First-principles data

compound, symmetry, method, result
Rb2UBr5F, "Cm, #8", r2SCAN+U, closest U–F contact distance 2.08 angstrom; closest U–Br contact distance 2.77 angstrom; closest Rb–F contact distance 2.97 angstrom; closest Rb–Br contact distance 3.45 angstrom
RuPd7Pt4, P-3m1, r²SCAN, closest Ru–Pd contact distance 2.68 angstrom; Pd–Pd nearest-neighbor distance 2.75 angstrom; Pt–Pt nearest-neighbor distance 2.75 angstrom
CaPd2Bi, "Pmmn, #59", r²SCAN, closest Pd–Bi contact distance 2.84 angstrom; closest Ca–Pd contact distance 2.88 angstrom
Ni5Cu5Zn2, "C2/m, #12", r²SCAN, closest Ni–Cu contact distance 2.47 angstrom; Cu–Cu nearest-neighbor distance 2.48 angstrom; closest Ni–Zn contact distance 2.48 angstrom
ZrAgAl, Pnma, r²SCAN, closest Ag–Al contact distance 2.60 angstrom; closest Zr–Al contact distance 2.86 angstrom
Sc8CoSn2, "Immm, #71", r²SCAN, closest Sc–Co contact distance 2.50 angstrom; closest Sc–Sn contact distance 3.10 angstrom
CaCoGa3, Pnma, r²SCAN, closest Co–Ga contact distance 2.34 angstrom; closest Ca–Ga contact distance 3.01 angstrom
Zr2PdSb3, "P-4m2, #115", r²SCAN, closest Pd–Sb contact distance 2.79 angstrom; closest Zr–Sb contact distance 2.97 angstrom
CrV2O6, "Pc, #7", r2SCAN+U, closest V–O contact distance 1.73 angstrom; closest Cr–O contact distance 1.92 angstrom
RbYSiO4, P21/m, r²SCAN, closest Si–O contact distance 1.62 angstrom; closest Y–O contact distance 2.27 angstrom; closest Rb–O contact distance 2.81 angstrom
C19H15BrO3, "P-1, #2", r2SCAN+rVV10, closest C–H contact distance 1.08 angstrom; closest C–O contact distance 1.21 angstrom; C–C nearest-neighbor distance 1.34 angstrom; closest C–Br contact distance 1.90 angstrom
CoNiPd2, "P4/mmm, #123", r²SCAN, closest Co–Pd contact distance 2.60 angstrom; closest Ni–Pd contact distance 2.60 angstrom